DFT results

With hybrid DFT (HSE06), we obtain for Ga-site W near the a-HfO2/a-InGa3Zn2O8 interface (5.8 Å from interface 1 on the amorphous InGa3Zn2O8 side) (remark: one site in one model; shallow levels aren't counted; includes a wider rearrangement of the stack) a charge state stable throughout the band gap of amorphous InGa3Zn2O8 of 3 e. Calculations on W on Ga's site with added H near the interface of amorphous Al2O3 on amorphous InGa3Zn2O8 (0.6 Å into the amorphous InGa3Zn2O8 from interface 1) with hybrid DFT (HSE06) (remark: one site in one model; shallow levels aren't counted; the passivant doesn't stay bonded at the defect; includes a wider rearrangement of the stack) yield a charge state stable throughout the band gap of amorphous InGa3Zn2O8 of 4 e.